DFT results

We ran r2SCAN+rVV10 on Ac2CuSbSe5 [Pnma] and found that its energy of formation is -1.4 eV per atom.
We ran r2SCAN on TaFe2Ru9Ga6 [No. 162] and found that its shear modulus is 112 GPa and its Young's modulus is 289 GPa.
When the (100) surface plane of Li2In3Ge3 [No. 44] is calculated with r2SCAN, the work function is 4.4 eV.
We ran r2SCAN+U on Cu2Be3O4 [No. 166] and found that its energy of formation is -2.0 eV per atom.